formula	symmetry	system	method	remark	result
AgPb	Pm-3m	(110) surface, 12.9 Å film	PBE	-	density of states within about 0.2 eV of the Fermi energy 0.407 states/eV per atom
AlCuAg	-	(100) surface slab, about 8 Å thick, with Ir for the outermost Ag	PBE	-	density of states within about 0.2 eV of the Fermi energy 0.423 states/eV per atom
tetragonal Fe2SSe	P4mm	two-dimensional (2D) nanosheet, 2 layers	LDA	doubtful	density of states within about 0.2 eV of the Fermi energy 0.623 states/eV per atom
tetragonal NiPtGe	I-4m2	(100)-oriented surface, 9.7 Å film	PBEsol	-	density of states within about 0.2 eV of the Fermi energy 0.551 states/eV per atom
orthorhombic NiPtFe2	Pmmm	-	PBEsol	-	density of states within about 0.2 eV of the Fermi energy 0.625 states/eV per atom; mean Fermi speed 4.066 10⁵ m/s; degree of spin polarisation around EF -41.98 %; maximum site-projected spin moment 2.691 Bohr magnetons
hexagonal Ti4SiPd	P-6m2	(11-20)-oriented surface, 4.5 Å film	PW91	-	density of states within about 0.2 eV of the Fermi energy 1.912 states/eV per atom
MoPt	Pmma	(100) surface, 11.3 Å film	PBE	-	density of states within about 0.2 eV of the Fermi energy 0.974 states/eV per atom
monoclinic MoW2Ta	C2/c	(001)-oriented surface, 4.5 Å film	PBEsol	-	density of states within about 0.2 eV of the Fermi energy 1.212 states/eV per atom
hexagonal MoZrN2	P-6m2	(11-20)-oriented surface, 7.5 Å film	PBE	-	density of states within about 0.2 eV of the Fermi energy 0.734 states/eV per atom
PbSi2Ge3	Imm2	(010) surface, 18.4 Å film	AM05	-	density of states within about 0.2 eV of the Fermi energy 0.316 states/eV per atom
monoclinic CoFe4	C2/m	-	PBEsol	doubtful	density of states within about 0.2 eV of the Fermi energy 1.595 states/eV per atom
monoclinic Cu2Co3	C2/m	(001)-oriented surface, 11.8 Å film	PBEsol	-	density of states within about 0.2 eV of the Fermi energy 1.050 states/eV per atom; degree of spin polarisation around EF -66.70 %; maximum site-projected spin moment 1.680 Bohr magnetons